MgHgZnTe3 (Pmm2)
functional: LDA
electron effective mass m*: 0.06 mₑ

HfTeH2 (I4mm)
functional: WC
electron effective mass m*: 0.39 mₑ

LuScCu2O2Te2 (P4mm)
functional: PBEsol+U+D3(BJ)-ATM
electron effective mass m*: 1.69 mₑ

AlB3P2As2 (Cmm2)
functional: HSE06
electron effective mass m*: 0.42 mₑ

K4GaI5 (I4)
functional: SCAN
electron effective mass m*: 0.54 mₑ

SrZnWO5 (C2/c)
functional: r2SCAN+D3(BJ)-ATM
remark: doubtful
electron effective mass m*: 1.21 mₑ

BeHgZn2Te4 (P-4m2)
functional: r2SCAN+D4
electron effective mass m*: 0.11 mₑ

Rb2ZnO2 (Ibam)
functional: PBEsol
electron effective mass m*: 0.32 mₑ